Calculated properties

orthorhombic RhCo3Ir2 in Pmm2, orthorhombic by r2SCAN => net magnetization 1.1 μB per atom
Ag3Cu2Al3 in R3m, (11-20) surface, 4.2 Å film by BEEF-vdW => electron work function 4.5 eV
In2S3 in Cm by LDA => computed smallest direct gap 1.347 eV; vs observed: In2S3 (β, I41/amd): smallest direct gap = 2.0 eV (300 K, optical)
rhombohedral Sc4S(10-11) slab in R-3m, rhombohedral, 5.8 Å thick by HSE06 => computed band gap E_g 0.0 eV
Zr2AuAg in P4mm, neutral Zr-on-Au antisite, 32-atom cell by r2SCAN => largest displacement of a host atom 0.100 Å
trigonal BiSb2Te3 in P-3m1, trigonal, V_Te^{×} (next to 3 Sb), 48-atom simulation cell by r2SCAN+D4 => computed occupied-unoccupied gap 0.000 eV
tetragonal ordered In0.5Ga0.5As0.5Sb0.5(110) slab in P4mm, tetragonal, 8.1 Å thick by PBEsol => density of states within about 0.2 eV of the Fermi energy 0.201 states/eV per atom
monoclinic SnCrRbSe4 in Pm, monoclinic, V_Se^{×} (site 1 of 4), 28-atom simulation cell by HSE06 (remark: doubtful: the moment doesn't fit the electron count, so bands are partly filled on this k-mesh) => computed occupied-unoccupied gap 0.000 eV, net μ_spin per cell 10.5 Bohr magnetons, largest atomic spin magnetic moment 3.263 Bohr magnetons
orthorhombic Ga5N2P2As in Imm2, orthorhombic by GAM (remark: doubtful: it includes the strain energy of another functional's geometry) => formation enthalpy -0.1 eV atom⁻¹
trigonal ordered Ga0.5Al0.5Se0.5S0.5 in P-3m1, trigonal, ultrathin sheet, 1-layer by r2SCAN+D3(BJ) => energy of cleavage 0.3 J/m2
tetragonal Ru5TiSi4(110) slab in P4/mmm, tetragonal, 4.2 Å thick by PBEsol => electron work function 4.8 eV
orthorhombic ruthenium diboride in Pmmn, orthorhombic by r2SCAN-L => density of states within about 0.4 eV of the Fermi energy 0.259 states/eV per atom
tetragonal ZrCuP2(100) slab in P4/nmm, tetragonal, 3.6 Å thick by HSE06 => computed band gap E_g 0.0 eV
SrIrIn2Ga2 in Pmma, (001) surface, 7.3 Å film by HSE06 (remark: doubtful: it includes the strain energy of another functional's geometry) => surface formation energy 0.9 J/m2
CuSn4 in P4/nbm, (100) surface, 9.4 Å film by PET-OMat-S (machine-learned potential) => surface formation energy 0.5 J/m2
Y2Sc3In3N8 in Cmm2, neutral Sc vacancy (site 1 of 2), 32-atom cell by GAM => net μ_spin per cell 2.951 Bohr magnetons, largest atomic spin magnetic moment 0.322 Bohr magnetons